First-principles data

## Ba2SrSi6 [P-1], neutral Sr interstitial, 36-atom cell
PBE results
D(E) averaged from about 0.4 eV below to about 0.4 eV above E_F: 0.337 states/eV per atom